Calculations on Mg in place of In close to the boundary between an amorphous Al₂O₃ film and the underlying bixbyite-structure In₂O₃(001) (3.8 Å from interface 1, on the bixbyite In₂O₃ side) with TASK (remark: one site in one model; shallow levels aren't counted) yield a stable charge state with the Fermi level at the valence band maximum of bixbyite In₂O₃ of 1 e and an energetically favoured charge state with the Fermi level at the CB edge of bixbyite-phase In₂O₃ of -1 e.